First-principles data

[r2SCAN+rVV10] Y2MnCo (R3m): hydrostatic bulk modulus = 52.4 GPa
[r2SCAN] BaMg₃Zn (P2₁/m, #11): mean Bader basin volume (Ba) = 31.3 Å³, mean Bader basin volume (Mg) = 21.7 Å³, mean Bader basin volume (Zn) = 44.8 Å³
[r2SCAN] Ge₁₂P₃Si₁₆Zn (P1, #1): states at the Fermi level = 0.15 per eV per atom
[r2SCAN+rVV10] Cl₄I₂NpTl₂ (C2/m, #12): hole mass (at 10° from the normal to the ab plane) = 2.0 m_e, hole mass (at 10° from a) = 7.3 m_e, hole mass (along b) = 9.2 m_e
[r2SCAN] Gd₂O₂Se (P3̄m1, #164): elastic constant (C11) = 187 GPa, elastic constant (C12) = 79.6 GPa, elastic constant (C13) = 72.1 GPa, elastic constant (C33) = 195 GPa, elastic constant (C44) = 73.7 GPa, elastic constant (C14) = -0.8 GPa
[r2SCAN] AgMg₄Sr₅ (P4/mmm, #123): permittivity at 633 nm (ε1) = -1.8, permittivity at 633 nm (ε2) = 10
[r2SCAN+rVV10] C₁₄H₁₂CuN₂O₈S₂ (P1̄, #2): effective density of valence states at 300 K = 3.3e+20 per cm³, distance to the next valence band of its spin = 0.01 eV, distance to the valence top of the other spin = 0.11 eV
[r2SCAN+U shifted to the HSE06 gap] CaNi₂O₄ (P1̄, #2): refractive index at long wavelengths = 2.24, electronic permittivity = 5.02, refractive index at 589 nm = 2.39, birefringence at long wavelengths = 0.439, birefringence at 589 nm = 0.530, onset of direct absorption at 1 per μm = 2.71 eV